DFT results

r2SCAN gives a Ga atom (bonded to 4 O; 3.60 Å from the defect) at an O vacancy (charge +2; the missing O was bonded to 1 Ga and 2 Zn; nearest metals Zn at 2.3 Å, Zn at 3.0 Å, Ga at 3.4 Å, Zn at 3.5 Å and Ga at 3.6 Å) in non-crystalline InGaZnO4 (remark: such values missed their lab check; a learned potential made the glass; includes a lasting rearrangement of the glass) a ⁷¹Ga quadrupole coupling constant (C_Q) of 13.2 MHz and an asymmetry parameter of the nuclear quadrupole interaction of 0.07.